Calculated properties

## LaCuGe2 in Cmcm
r2SCAN+rVV10 results
net spin moment: 0.00 μ_B/atom

## InSbO4 in P2/c
r²SCAN results
net spin moment: 0.00 μ_B/atom

## MgCd2ZnSe4 in I-4
r2SCANh results
net spin moment: 0.00 μ_B/atom

## Cd2SnO4 in R-3
r²SCAN results
net spin moment: 0.00 μ_B/atom

## LiSc6Ir5 in Immm
r²SCAN results
net spin moment: 0.00 μ_B/atom

## Sc6Sn2O in Fm-3m
r2SCAN+rVV10 results
net spin moment: 0.50 μ_B/atom

## TaHSe in P-3m1
rev-vdW-DF2 results
net spin moment: 0.00 μ_B/atom

## Cs3ZnBr5 in I4/mcm
r2SCAN+rVV10 results
net spin moment: 0.00 μ_B/atom

## DyCu3Ga2 in P6/mmm
r²SCAN results
remark: 4f moments left out
net spin moment: 0.00 μ_B/atom

## LaNbN2 in P63/mmc
r²SCAN results
net spin moment: 0.00 μ_B/atom

## Ti5TaC3 in P-3m1
r²SCAN results
remark: the magnetic order is undecided
net spin moment: 0.04 μ_B/atom

## Cu8CoV7O32 in Fmm2
r2SCAN+U+rVV10 results
net spin moment: 0.00 μ_B/atom

## HfSe2 in R-3m
r2SCAN+rVV10 results
net spin moment: 0.00 μ_B/atom

## Sb3Te2S in P-3m1
HSE06+D3 results
net spin moment: 0.00 μ_B/atom

## InGa2AlO6 in Cm
r2SCAN+rVV10 results
net spin moment: 0.00 μ_B/atom

## Ge2Te3 in C2/m
r2SCAN+D4 results
net spin moment: 0.00 μ_B/atom

## CrGeO4 in I41md
HSE results
net spin moment: 0.33 μ_B/atom

## Y2InS in P63/mmc
r²SCAN results
net spin moment: 0.00 μ_B/atom

## Y16Hf15MoO56 in R-3m
r²SCAN results
remark: the magnetic order is undecided
net spin moment: 0.02 μ_B/atom

## Li2ZrN2 in P-3m1
HSE results
net spin moment: 0.00 μ_B/atom

## GeSb2Te4 in R3m
vdW-DF-cx results
net spin moment: 0.00 μ_B/atom

## DyWO4 in P2/c
HSE06+D3 results
remark: 4f moments left out
net spin moment: 0.00 μ_B/atom

## Tl2SrTe2 in R-3m
optB86b-vdW results
net spin moment: 0.00 μ_B/atom

## NaLa8Ag7O16 in P-1
r2SCANh results
net spin moment: 0.00 μ_B/atom

## Ti2GeN in P63/mmc
r²SCAN results
net spin moment: 0.00 μ_B/atom

## Ag2CdSiTe4 in I-42m
HSE results
net spin moment: 0.00 μ_B/atom

## WSiO5 in C2/c
HSE results
net spin moment: 0.00 μ_B/atom

## Ti5TaC5 in C2/m
GGA-PBEsol results
net spin moment: 0.00 μ_B/atom

## ScRuSi in P-62m
r²SCAN results
net spin moment: 0.00 μ_B/atom

## Tm2RuCd2 in I4/mmm
r²SCAN results
remark: 4f moments left out
net spin moment: 0.00 μ_B/atom

## BaGa2B2O7 in Cmcm
r2SCAN+rVV10 results
net spin moment: 0.00 μ_B/atom

## MgCu4Sb in F-43m
r²SCAN results
net spin moment: 0.00 μ_B/atom